DFT (r2SCAN) gives spinel Lu2MnS4 a lowest antisite pair formation energy of 1.08 eV. DFT (r2SCAN) predicts that L12 VPd3 has a lowest antisite pair formation energy of 0.65 eV. DFT (r2SCAN) predicts that CuInSe2 (P-4m2) (elements: metals) has a lowest antisite pair formation energy of 0.74 eV. DFT (r2SCAN) predicts that CuGaTeS (#9) has a lowest antisite pair formation energy of 0.94 eV. DFT (r2SCAN) predicts that CuTa3O8 (#14) has a lowest antisite pair formation energy of 1.59 eV. DFT (r2SCAN) predicts that Mn2Fe (I4/mmm) has a lowest antisite pair formation energy of -0.08 eV. r2SCAN+rVV10 gives HgGeS (#11) a lowest antisite pair formation energy of 0.83 eV. DFT (r2SCAN) gives Co13Pt2 (P-1) a lowest antisite pair formation energy of -0.05 eV. DFT (r2SCAN) predicts that Fe5Ga3 (#65) has a lowest antisite pair formation energy of 0.42 eV. DFT (r2SCAN) gives Ni3Ga (#194) (elements: metals) a lowest antisite pair formation energy of 0.96 eV. DFT (r2SCAN) predicts that AgCdGaTe3 (#8) has a lowest antisite pair formation energy of 0.11 eV. r2SCAN+rVV10 predicts that Mg2Sn2SbP3 (#5) has a lowest antisite pair formation energy of 0.82 eV. DFT (r2SCAN) predicts that Ag3SiTe4 (#121) has a lowest antisite pair formation energy of 0.92 eV. r2SCAN+rVV10 gives NiIr3 (#139) a lowest antisite pair formation energy of -0.07 eV. r2SCAN+rVV10 gives Hg2BeTe3 (#36) a lowest antisite pair formation energy of 0.52 eV. DFT (r2SCAN) gives TiCuAl (Imma) a lowest antisite pair formation energy of 0.18 eV. DFT (r2SCAN) predicts that HoGa2 (P6/mmm) (remark: another defect is cheaper) has a lowest antisite pair formation energy of 4.36 eV. DFT (r2SCAN) gives Sc5ZrCu4 (#99) (elements: metals) a lowest antisite pair formation energy of -0.10 eV. DFT (r2SCAN) predicts that Fe3Co4Al (#123) has a lowest antisite pair formation energy of -0.06 eV. r2SCAN+rVV10 predicts that Cd5Te4Se (P3m1) has a lowest antisite pair formation energy of 3.57 eV. r2SCAN+rVV10 gives Ca4Sb3 (#220) a lowest antisite pair formation energy of 2.00 eV. DFT (r2SCAN) predicts that La5RuTe4 (#12) (elements: metals) has a lowest antisite pair formation energy of -0.10 eV. hybrid DFT (HSE06) gives CuCdAlS3 (#20) (elements: metals) a lowest antisite pair formation energy of 0.23 eV. hybrid DFT (HSE06) gives AgCu2TaS4 (#111) a lowest antisite pair formation energy of 0.28 eV.